DFT results

| compound | space group | system | method | remark | result |
|---|---|---|---|---|---|
| Si–N bond cleavage in Si(CH3)(NH2)2-NHSiH3 (SiCN cluster model) by HO2⁻ in aqueous solution with the anion's O–O bond left intact | - | 3 further explicit waters, etchant at 1 mol/L, associative path | ωB97M-V/SMD//B3LYP-D4 | this method missed its lab check; ωB97M-V's Si-N barriers are far below those from measured etch rates | Gibbs free energy of activation ΔG‡ at 25 °C for the greatest climb from the reactants or any previously reached minimum 66.7 kJ mol⁻¹; log₁₀(k_TST/s⁻¹) per bond (25 °C, [etchant] = 1 M) 1.1; log_10 of the per-bond second-order Eyring rate constant (M⁻¹ s⁻¹) at 25 °C in the dilute limit 1.1 |
| monoclinic ZrO2 | No. 14 | Ca_Zr-F_O complex, charge 0, spin 1/2, on the O site with 3 Zr at a mean 2.09 Å, about C1 symmetry, nucleus: Zr with 7 O at 2.05 to 2.27 Å, 3.24 Å from the atom with the most spin | PBEsol on HSE06 geometries | this charge is never the stable one | e²qQ/h (⁹¹Zr) -23.3 MHz; Voronoi spin population of the atom -0.003 electrons |
| MgO | No. 225 | Sc_Mg-Sc_Mg complex, charge 0, spin 1, about D2h symmetry, nucleus: Mg with 6 O at 2.08 to 2.15 Å, 2.95 Å from the atom with the most spin, mean of 4 alike | PBEsol on HSE06 geometries | the isotropic part lacks core polarization | isotropic part of the ²⁵Mg hyperfine tensor -0.71 MHz; anisotropic ²⁵Mg hyperfine coupling constant b (A∥ = a + 2b) -0.22 MHz |
| monoclinic β-Ga2O3 (C2/m) with 1.67% of the Ga atoms replaced by Nb (6.3×10²⁰ cm⁻³) | - | periodic array of neutral dopants, site beside 6 O, at the undoped r2SCAN lattice, site symmetry m, no spin-orbit coupling | LAK on r2SCAN geometries | not checked against measurements; dopant states pin the Fermi level, so the carrier count is an estimate | ratio of doped to pristine conduction band velocity where EF would lie with one electron per dopant, corrected for the array's zone folding 0.94; conduction-band spectral weight after unfolding, at the energy one electron per impurity atom would reach 93 %; proportion of conduction-band wavefunction weight on Nb sites at EF assuming one electron per dopant 5.2 %; fraction of the conduction band on the replaced host atom prior to doping, at the filling level for one electron per dopant 0.9 % |
| splitting of N2H4* into 2 NH2* on the iridium (211) facet bearing an acetylacetonate (acac) adlayer of 1.6 ligands per nm² | - | 1.82 nm² cell, acac: acetylacetonate | harmonic transition-state theory on r2SCAN+rVV10//rev-vdW-DF2 | the same calculation in rev-vdW-DF2 missed its lab check on clean surfaces' barriers; the layer rearranges into a higher form than its reference, and a lower one may exist; the layer has a lower arrangement that the search missed; the search may have missed a lower arrangement of the layer | log10(k1/s⁻¹), forward step, T = 200 °C 9.7; log10(k1/s⁻¹), forward step, T = 300 °C 10.3; log10(k1/s⁻¹), forward step, T = 400 °C 10.8 |
| a-InGaZnO (In:Ga:Zn = 2:1:3) | - | O atom (bonded to 1 In, 1 Ga and 1 Zn at 1.87 to 2.06 Å), defect-free, quenched sample 4 | r2SCAN with semicore states | such values missed their lab check; a learned potential made the glass | oxygen-17 quadrupolar coupling C_Q 6.15 MHz |
| T-phase (P42/nmc) Hf0.5Zr0.5O2 (100) film with 8 layers of metal ions and vacuum on both sides | - | indexed on a 3.6 × 3.6 × 5.2 Å cell, Hf and Zr in alternate planes, with 3 HF taken up on each face per 37 Å² cell | r2SCAN+rVV10 | not checked against measurements; it may have no barrier to the lower form; sensitive to the arrangement of H; only metastable | cation Bader charge averaged over cation layer 7 (layer 1 at the face with the higher vacuum level) 2.68 e; cation Bader charge averaged over cation layer 8 (layer 1 at the face with the higher vacuum level) 2.70 e |
| SiO2 on (001) silicon (model 2) | - | O atom (bonded to 2 Si at 1.62 to 1.64 Å with an angle of 133°; 2.6 Å from the defect's centre; 1.5 Å into the amorphous SiO2 from the interface) at interstitial H (charge 0; spin moment 1 μB; 0.1 Å into the Si from the interface) in a stack | r2SCAN ΔSCF on HSE06 geometries | atoms' shifts narrowly missed their lab check; one small model of the interface; the mean of any spin-split line | O 1s BE shift vs. the same atom without the defect 0.16 eV |
| β-Si3N4(0001) with 6.0 NH2 and 6.0 NH per nm² | - | reaction N-H* + FeCp2 → N-Fe(C5H5)* + CpH (first ligand exchange), 1.50 nm² cell | r2SCAN+rVV10 | this method missed its lab check on barriers; a spin crossing wasn't calculated; its electronic state is in doubt | transition-state energy relative to the adsorbed state 2.85 eV; ETS relative to separated reactants 2.31 eV; barrier for the back reaction of the adsorbed products 1.09 eV; overall kinetic barrier for reaction and desorption (largest cumulative climb between any state and a later one) 2.85 eV |
| α-GaN | - | Ag_Ga center, charge 0, spin 1, about Cs symmetry, nucleus: Ga with 4 N at 1.93 to 1.95 Å, 1.93 Å from the atom with the most spin, mean of 2 alike | HSE06 hybrid DFT | the isotropic part lacks core polarization | Fermi contact term for ⁶⁹Ga -35.1 MHz; axial hyperfine coupling constant b of ⁶⁹Ga (with A∥ = a + 2b) -0.52 MHz |
| amorphous phase of Ti36Al24O40 | - | melt-quenched | r2SCAN on PBEsol geometries | its elements have begun to separate, so it may depend on the cell's size; not fully relaxed; a learned potential made the glass | rough fraction of the site-projected N(EF) on Ti sites 91 %; rough fraction of the site-projected N(EF) on Al sites 3 %; rough fraction of the site-projected N(EF) on O sites 6 % |
| O diffusion along the W(110)/N-terminated TiN(111) coincidence interface | - | matched at 14:13 surface cells, rotated by 0.8°, TiN strained by 0.8% and -2.2% | DFT (PBEsol) | the same calculation in r2SCAN missed its lab check; an idealized interface | energy penalty for substitutional occupancy by O relative to its most stable state there 0.18 eV; relative energy of interstitial O, referenced to the most stable O state there 0.00 eV |